Simulation summary

Compound  Symmetry  Method  Electron effective mass m* [mₑ]
ordered Ga<sub>0.5</sub>Al<sub>0.5</sub>N  P3m1  GGA-PBE  0.27